[hybrid DFT (HSE06)] chalcopyrite silver aluminum sulfide, [110]–[001] shear strain: +4.5%: average distance from each atom to its closest neighbor = 2.331 Å, shortest Ag–X distance (X in the first shell) = 2.561 Å, maximum first-shell Ag–neighbour separation r_max = 2.596 Å
[DFT (PBEsol)] Ag₆Ni in R3̄m, at the lattice parameters of PdAg₆: average distance from each atom to its closest neighbor = 2.709 Å, average Ni-site bond length (8 nearest neighbors) = 2.746 Å
[DFT (r2SCAN)] SnMn₃ in Pm3̄n, at the lattice parameters of V₃Sn: average distance from each atom to its closest neighbor = 2.540 Å, average Mn-site bond length (14 nearest neighbors) = 2.867 Å
[DFT (PBEsol)] Co₄MnTi in F4̄3m, biaxially strained by +3% in the (001) plane, cell otherwise fixed: average distance from each atom to its closest neighbor = 2.466 Å, shortest Co–X distance (X in the first shell) = 2.338 Å, maximum first-shell Co–neighbour separation r_max = 2.384 Å
[DFT (r2SCAN)] GaSr₄Si₃ in Pmm2, uniaxial strain ∥ [001]: +1%, transverse dimensions constant: average distance from each atom to its closest neighbor = 2.911 Å, shortest Ga–X distance (X in the first shell) = 2.553 Å, maximum first-shell Ga–neighbour separation r_max = 2.553 Å
[DFT (r2SCAN)] Pt₂NbCd in P4/mmm, at the lattice parameters of MgNbPt₂: average distance from each atom to its closest neighbor = 2.772 Å, average Cd-site bond length (12 nearest neighbors) = 2.841 Å
[r²SCAN+D3(BJ)] NbSnS4 in P2/m, on the lattice of NbPtS4: average distance from each atom to its closest neighbor = 2.460 Å, average Sn-site bond length (6 nearest neighbors) = 2.534 Å
[DFT (r2SCAN)] Al₁₂MoNb₂ in Cm, uniaxial strain ∥ [010]: +1%, transverse dimensions constant: average distance from each atom to its closest neighbor = 2.653 Å, shortest Mo–X distance (X in the first shell) = 2.588 Å, maximum first-shell Mo–neighbour separation r_max = 2.841 Å
[DFT (r2SCAN)] GaMn₂Nb in Fm3̄m, at the lattice parameters of MoMn₂Ga: average distance from each atom to its closest neighbor = 2.653 Å, average Nb-site bond length (8 nearest neighbors) = 2.653 Å
[DFT (PBEsol)] CuPS₂ in R3m, at the lattice parameters of CuAsS₂: average distance from each atom to its closest neighbor = 2.193 Å, average P-site bond length (4 nearest neighbors) = 2.343 Å
[DFT (PBEsol)] cadmium germanium arsenide in P4̄m2, at the lattice parameters of ZnGeAs₂: average distance from each atom to its closest neighbor = 2.421 Å, average Cd-site bond length (4 nearest neighbors) = 2.489 Å
[DFT (r2SCAN)] Cr₃ZrHf₂N₆ in P6̄2m, at the lattice parameters of Hf₂ZrMo₃N₆: average distance from each atom to its closest neighbor = 2.180 Å, average Cr-site bond length (6 nearest neighbors) = 2.122 Å